harmonic transition-state theory on RPBE//rev-vdW-DF2 gives the loss of one H atom from adsorbed CH3CH2C(O)CHCCHC to the Ir(211) surface, leaving CH3CH2C(O)CHCCC* and H* a log₁₀ of the forward rate constant kf (s⁻¹) at 200 °C of 5.7, a log₁₀ of the forward rate constant kf (s⁻¹) at 300 °C of 7.2, a log₁₀ of the forward rate constant kf (s⁻¹) at 400 °C of 8.2 and a log10(k_rev/s⁻¹) at 300 °C, per site at unit coverages of 5.6.
harmonic transition-state theory on optB88-vdW//rev-vdW-DF2 predicts that the loss of one O atom from adsorbed POF3 to the Ru(0001) surface, leaving PF3* and O* (remark: the same calculation in rev-vdW-DF2 missed its lab check on barriers) has a log₁₀ of the forward rate constant kf (s⁻¹) at 200 °C of 12.7, a log₁₀ of the forward rate constant kf (s⁻¹) at 300 °C of 12.7, a log₁₀ of the forward rate constant kf (s⁻¹) at 400 °C of 12.7, a log10(k_rev/s⁻¹) at 300 °C, per site at unit coverages of 2.5 and a log10 of the reaction probability per gas-surface collision at 300 °C of 0.0.